First-principles data

r²SCAN run on IrCa2O4 in Pbam finished: computed energy band gap = 0.36 eV